hydroxylated m-ZrO$_{2}$($\bar{1}$11) with 4.5 bridging OH/nm², reaction O-H* + Ru(tmm)(CO)3 → O-Ru(CO)3(tmm·H)* (Ru(tmm)(CO)3 = tricarbonyl(trimethylenemethane)ruthenium) at a full inhibitor layer of acetylacetone (enol) (bound by Hacac + OH* → C5H7O2* + H2O; 3.0 per nm²), less one molecule per cell,, at a gas pressure of 10 Pa, in a 1.33 nm² simulation cell / transition-state theory on rev-vdW-DF2//r2SCAN+rVV10 (remark: not checked against measurements; the product can fall back, so it assumes a further step that takes 1 s; the reference layer relaxed to a lower form; with estimated vibrations) / log10 of the net rate per site in s⁻¹ at 150 °C, ignoring competing reactions: -19.5 / log10 of the net rate per site in s⁻¹ at 250 °C, ignoring competing reactions: -18.3 / log10 of the net rate per site in s⁻¹ at 350 °C, ignoring competing reactions: -17.5
non-crystalline Si$_{3}$N$_{4}$ with 4.3 surface NH$_{2}$ and 4.3 surface NH per square nanometer, reaction N-H* + CoCp2 → N-Co(C5H5)* + CpH (CoCp2 = bis(cyclopentadienyl)cobalt), at a gas pressure of 10 Pa, in a 1.16 nm² simulation cell / transition-state theory on rev-vdW-DF2//r2SCAN+rVV10 (remark: this method missed its lab check on sticking probabilities; a lower path may exist; a spin crossing wasn't calculated; its edge-sharing tetrahedra may be unusually reactive; its electronic state is in doubt; one patch of a glass that a learned potential made; the slab has a lower form) / log10 of the net rate per site in s⁻¹ at 150 °C, ignoring competing reactions: -14.7 / log10 of the net rate per site in s⁻¹ at 250 °C, ignoring competing reactions: -11.9 / log10 of the net rate per site in s⁻¹ at 350 °C, ignoring competing reactions: -9.3 / log10 of the net rate per site in s⁻¹ at 450 °C, ignoring competing reactions: -7.6
amorphous SiO$_{2}$ with 4.1×10¹⁴ OH/cm², reaction O-[C3H9Si]* + MoO2Cl2 → O-MoO2Cl* + [C3H9Si]Cl at a full inhibitor layer of (dimethylamino)trimethylsilane (bound by SiMe3(NMe2) + H* → SiC3H9* + C2H7N; 2.8 per nm²), less one molecule per cell,, at a gas pressure of 10 Pa, in a 1.45 nm² simulation cell / transition-state theory on optB88-vdW//r2SCAN+rVV10 (remark: not checked against measurements; one patch of a glass that a learned potential made; the slab has a lower form; with estimated vibrations) / log10 of the net rate per site in s⁻¹ at 250 °C, ignoring competing reactions: -8.9 / log10 of the net rate per site in s⁻¹ at 400 °C, ignoring competing reactions: -7.0 / log10 of the net rate per site in s⁻¹ at 550 °C, ignoring competing reactions: -5.7
amorphous Al$_{2}$O$_{3}$ with 7.2×10¹⁴ OH/cm², reaction C6H5S* + H2 → PhSH + H* at a full inhibitor layer of benzenethiol (bound by PhSH + OH* → C6H5S* + H2O; 2.7 per nm²), at a gas pressure of 10 Pa, in a 1.11 nm² simulation cell / transition-state theory on rev-vdW-DF2//r2SCAN+rVV10 (remark: r2SCAN+rVV10 missed its lab check on layers' densities and losses; a higher saddle may lie on the way; includes a surface proton's move; one patch of a glass that a learned potential made; other bonds change too; the loss may only thin the layer; the reference surface relaxed to a lower form; the slab has a lower form) / log10 of the net rate per site in s⁻¹ at 150 °C, ignoring competing reactions: -13.5 / log10 of the net rate per site in s⁻¹ at 250 °C, ignoring competing reactions: -10.5 / log10 of the net rate per site in s⁻¹ at 350 °C, ignoring competing reactions: -8.4 / log10 of the net rate per site in s⁻¹ at 450 °C, ignoring competing reactions: -7.0
clean (0001) facet of Ru, reaction MoO2Cl2 → MoO2Cl* + Cl* at a full inhibitor layer of butanal (bound by butanal → C4H7O* + ½ H2; 3.8 per nm²), less one molecule per cell,, at a gas pressure of 10 Pa, in a 1.57 nm² simulation cell / transition-state theory on optB88-vdW//r2SCAN+rVV10 (remark: not checked against measurements; the inhibitors move aside, over an unknown barrier; the product can fall back, so it assumes a further step that takes 1 s; with estimated vibrations) / log10 of the net rate per site in s⁻¹ at 250 °C, ignoring competing reactions: -0.6 / log10 of the net rate per site in s⁻¹ at 400 °C, ignoring competing reactions: -0.5 / log10 of the net rate per site in s⁻¹ at 550 °C, ignoring competing reactions: -0.4
amorphous TiO$_{2}$ with 4.1×10¹⁴ OH/cm², reaction Hf(MeCp)2Me2 → Hf(MeCp)2Me* + Me* (Hf(MeCp)2Me2 = dimethylbis(methylcyclopentadienyl)hafnium), at a gas pressure of 10 Pa, in a 1.46 nm² simulation cell / transition-state theory on r2SCAN+rVV10 (remark: this method missed its lab check on sticking probabilities; a lower path may exist; one patch of a glass that a learned potential made; the path runs on past a lower product; the product can fall back, so it assumes a further step that takes 1 s; the saddle may be that of another motion; with estimated vibrations) / log10 of the net rate per site in s⁻¹ at 150 °C, ignoring competing reactions: -2.8 / log10 of the net rate per site in s⁻¹ at 250 °C, ignoring competing reactions: -5.2 / log10 of the net rate per site in s⁻¹ at 350 °C, ignoring competing reactions: -6.9 / log10 of the net rate per site in s⁻¹ at 450 °C, ignoring competing reactions: -8.1
clean (111) facet of Cu, reaction [C4H4N]* + HfCp(NMe2)3 → NMe2* + [C4H4N]Hf(C5H5)(NMe2)2* (HfCp(NMe2)3 = (cyclopentadienyl)tris(dimethylamido)hafnium) at a full inhibitor layer of pyrrole (bound by pyrrole → C4H4N* + ½ H2; 4.0 per nm²), at a gas pressure of 10 Pa, in a 1.48 nm² simulation cell / transition-state theory on rev-vdW-DF2//r2SCAN+rVV10 (remark: not checked against measurements; a surface atom is drawn up, over an unknown barrier; from a constrained structure, not a true saddle; the product can fall back, so it assumes a further step that takes 1 s; with estimated vibrations) / log10 of the net rate per site in s⁻¹ at 150 °C, ignoring competing reactions: -16.6 / log10 of the net rate per site in s⁻¹ at 250 °C, ignoring competing reactions: -16.4 / log10 of the net rate per site in s⁻¹ at 350 °C, ignoring competing reactions: -16.2
clean (110) facet of W, reaction HfCp(NMe2)3 → C11H22HfN3* + H* (by C-H scission; HfCp(NMe2)3 = (cyclopentadienyl)tris(dimethylamido)hafnium) at a full inhibitor layer of (dimethylamino)trimethylsilane (bound by SiMe3(NMe2) → SiC5H14N* + ½ H2; 2.0 per nm²), less one molecule per cell,, at a gas pressure of 10 Pa, in a 1.48 nm² simulation cell / transition-state theory on rev-vdW-DF2//r2SCAN+rVV10 (remark: not checked against measurements; an unconfirmed saddle; with estimated vibrations) / log10 of the net rate per site in s⁻¹ at 150 °C, ignoring competing reactions: 2.5 / log10 of the net rate per site in s⁻¹ at 250 °C, ignoring competing reactions: 3.2 / log10 of the net rate per site in s⁻¹ at 350 °C, ignoring competing reactions: 1.6
amorphous HfO$_{2}$ with 6.7×10¹⁴ OH/cm², reaction O-[C3H9Si]* + Hf(NMe2)4 → O-Hf(NMe2)3* + [C3H9Si]NMe2 (Hf(NMe2)4 = tetrakis(dimethylamido)hafnium) at a full inhibitor layer of chlorotrimethylsilane (bound by SiMe3Cl + H* → SiC3H9* + HCl; 2.5 per nm²), less one molecule per cell,, at a gas pressure of 10 Pa, in a 1.19 nm² simulation cell / transition-state theory on HSE06-D3(BJ)//r2SCAN+rVV10 (remark: not checked against measurements; from a constrained structure, not a true saddle; one patch of a glass that a learned potential made; other bonds change too; with estimated vibrations) / log10 of the net rate per site in s⁻¹ at 150 °C, ignoring competing reactions: -7.6 / log10 of the net rate per site in s⁻¹ at 250 °C, ignoring competing reactions: -7.6 / log10 of the net rate per site in s⁻¹ at 350 °C, ignoring competing reactions: -7.6
clean (110) facet of Mo, reaction Ru(EtCp)2 → C14H17Ru* + H* (by C-H scission; Ru(EtCp)2 = bis(ethylcyclopentadienyl)ruthenium) at a full inhibitor layer of 3-hexyne (bound by hexyne → C6H9* + ½ H2; 3.3 per nm²), less one molecule per cell,, at a gas pressure of 10 Pa, in a 1.54 nm² simulation cell / transition-state theory on rev-vdW-DF2//r2SCAN+rVV10 (remark: not checked against measurements; assumes that the H is carried off; with estimated vibrations) / log10 of the net rate per site in s⁻¹ at 150 °C, ignoring competing reactions: 0.1 / log10 of the net rate per site in s⁻¹ at 250 °C, ignoring competing reactions: -0.2 / log10 of the net rate per site in s⁻¹ at 350 °C, ignoring competing reactions: -0.4
TiN(111) terminated by a full O overlayer where the next N plane would sit, with one H per three O, reaction O-H* + MoCp2H2 → O-MoH(C5H5)2* + H2 (MoCp2H2 = bis(cyclopentadienyl)dihydridomolybdenum), at a gas pressure of 10 Pa, in a 0.93 nm² simulation cell / transition-state theory on optB88-vdW//r2SCAN+rVV10 (remark: r2SCAN+rVV10 missed its lab check on sticking probabilities; from a constrained structure, not a true saddle; with estimated vibrations) / log10 of the net rate per site in s⁻¹ at 150 °C, ignoring competing reactions: -1.8 / log10 of the net rate per site in s⁻¹ at 250 °C, ignoring competing reactions: -1.5 / log10 of the net rate per site in s⁻¹ at 350 °C, ignoring competing reactions: -1.4 / log10 of the net rate per site in s⁻¹ at 450 °C, ignoring competing reactions: -1.3
clean (0001) facet of Co, reaction HfCl4 → HfCl3* + Cl* at a full inhibitor layer of 3-hexyne (bound by hexyne → C6H9* + ½ H2; 3.4 per nm²), less one molecule per cell,, at a gas pressure of 10 Pa, in a 1.47 nm² simulation cell / transition-state theory on rev-vdW-DF2//r2SCAN+rVV10 (remark: not checked against measurements; from a constrained structure, not a true saddle; the product can fall back, so it assumes a further step that takes 1 s; the top may be a constrained point on the way into the layer; with estimated vibrations) / log10 of the net rate per site in s⁻¹ at 150 °C, ignoring competing reactions: -6.2 / log10 of the net rate per site in s⁻¹ at 250 °C, ignoring competing reactions: -7.4 / log10 of the net rate per site in s⁻¹ at 350 °C, ignoring competing reactions: -8.2
Cu2O(100) with 5.6 bridging OH per nm² (a model of copper's native oxide), reaction Hf(NO3)4 → Hf(NO3)3* + NO3*, 1.43 nm² cell, gas at 10 Pa / transition-state theory on rev-vdW-DF2//r2SCAN+rVV10 (remark: this method missed its lab check on sticking probabilities; the product can fall back, so it assumes a further step that takes 1 s; with estimated vibrations) / log10 of the net rate per site in s⁻¹ at 150 °C, ignoring competing reactions: -2.7 / log10 of the net rate per site in s⁻¹ at 250 °C, ignoring competing reactions: -4.1 / log10 of the net rate per site in s⁻¹ at 350 °C, ignoring competing reactions: -6.0 / log10 of the net rate per site in s⁻¹ at 450 °C, ignoring competing reactions: -7.3
amorphous Si$_{2}$N$_{2}$O (1.7 NH$_{2}$/nm², 3.4 OH/nm², 3.4 NH/nm²), reaction PH2(tBu) → C4H10P* + H* (by P-H scission, with the H going to the surface's N or O, opening one of the surface's Si-N bonds; PH2(tBu) = (tert-butyl)phosphine), at a gas pressure of 10 Pa, in a 1.18 nm² simulation cell / transition-state theory on ωB97M-V//r2SCAN+rVV10 (remark: r2SCAN+rVV10 missed its lab check on sticking probabilities; its edge-sharing tetrahedra may be unusually reactive; one patch of a glass that a learned potential made; the product can fall back, so it assumes a further step that takes 1 s; the slab has a lower form) / log10 of the net rate per site in s⁻¹ at 150 °C, ignoring competing reactions: -17.7 / log10 of the net rate per site in s⁻¹ at 250 °C, ignoring competing reactions: -14.4 / log10 of the net rate per site in s⁻¹ at 350 °C, ignoring competing reactions: -12.2 / log10 of the net rate per site in s⁻¹ at 450 °C, ignoring competing reactions: -11.2
amorphous Ta$_{2}$O$_{5}$ with 4.7×10¹⁴ OH/cm², reaction OH* + AcOH → OAc* + H2O (AcOH = acetic acid), at a gas pressure of 10 Pa, in a 1.27 nm² simulation cell / transition-state theory on optB88-vdW//r2SCAN+rVV10 (remark: r2SCAN+rVV10 missed its lab check on sticking probabilities; an approximate top, which may be no true saddle; an upper limit; one patch of a glass that a learned potential made; the slab has a lower form; with estimated vibrations) / log10 of the net rate per site in s⁻¹ at 150 °C, ignoring competing reactions: 2.7 / log10 of the net rate per site in s⁻¹ at 250 °C, ignoring competing reactions: 4.4 / log10 of the net rate per site in s⁻¹ at 350 °C, ignoring competing reactions: 4.4 / log10 of the net rate per site in s⁻¹ at 450 °C, ignoring competing reactions: 4.4
bare Rh(111), reaction MoCl5 → MoCl4* + Cl*, 0.99 nm² cell, gas at 10 Pa / transition-state theory on r2SCAN+rVV10 (remark: this method missed its lab check on sticking probabilities; r2SCAN+rVV10's magnetism here may be an artefact; the product can fall back, so it assumes a further step that takes 1 s) / log10 of the net rate per site in s⁻¹ at 150 °C, ignoring competing reactions: 3.8 / log10 of the net rate per site in s⁻¹ at 250 °C, ignoring competing reactions: 3.2 / log10 of the net rate per site in s⁻¹ at 350 °C, ignoring competing reactions: 2.8 / log10 of the net rate per site in s⁻¹ at 450 °C, ignoring competing reactions: 2.4
amorphous MoO3 with 4.1 OH per nm² (a model of molybdenum's native oxide), reaction O-H* + HfCp(NMe2)3 → O-Hf(C5H5)(NMe2)2* + HNMe2 (HfCp(NMe2)3 = (cyclopentadienyl)tris(dimethylamido)hafnium), 1.46 nm² cell, gas at 10 Pa / transition-state theory on rev-vdW-DF2//r2SCAN+rVV10 (remark: this method missed its lab check on sticking probabilities; an electron probably moves on adsorption; an upper limit; no saddle was found; one patch of a glass that a learned potential made) / log10 of the net rate per site in s⁻¹ at 150 °C, ignoring competing reactions: 4.1 / log10 of the net rate per site in s⁻¹ at 250 °C, ignoring competing reactions: 4.1 / log10 of the net rate per site in s⁻¹ at 350 °C, ignoring competing reactions: 4.0 / log10 of the net rate per site in s⁻¹ at 450 °C, ignoring competing reactions: 4.0
AlN(0001) with every outermost Al atom capped, 75% by NH$_{2}$ and 25% by NH$_{3}$, reaction N-H* + Mo(cht)(CO)3 → N-Mo(CO)3(cht·H)* (Mo(cht)(CO)3 = tricarbonyl(cycloheptatriene)molybdenum), at a gas pressure of 10 Pa, in a 1.00 nm² simulation cell / transition-state theory on HSE06-D3(BJ)//r2SCAN+rVV10 (remark: r2SCAN+rVV10 missed its lab check on sticking probabilities; the polar slab has an unscreened field; the product can fall back, so it assumes a further step that takes 1 s; with estimated vibrations) / log10 of the net rate per site in s⁻¹ at 150 °C, ignoring competing reactions: -28.9 / log10 of the net rate per site in s⁻¹ at 250 °C, ignoring competing reactions: -26.0 / log10 of the net rate per site in s⁻¹ at 350 °C, ignoring competing reactions: -24.1 / log10 of the net rate per site in s⁻¹ at 450 °C, ignoring competing reactions: -22.7
Si(100)-2×1:H, with a single H on every dimer atom, reaction Ru(dmbd)(CO)3 → Ru(dmbd)(CO)2* + CO (Ru(dmbd)(CO)3 = tricarbonyl(2,3-dimethylbutadiene)ruthenium), at a gas pressure of 10 Pa, in a 1.18 nm² simulation cell / transition-state theory on ωB97M-V//r2SCAN+rVV10 (remark: r2SCAN+rVV10 missed its lab check on sticking probabilities; with estimated vibrations) / log10 of the net rate per site in s⁻¹ at 150 °C, ignoring competing reactions: -11.2 / log10 of the net rate per site in s⁻¹ at 250 °C, ignoring competing reactions: -9.1 / log10 of the net rate per site in s⁻¹ at 350 °C, ignoring competing reactions: -7.6 / log10 of the net rate per site in s⁻¹ at 450 °C, ignoring competing reactions: -6.5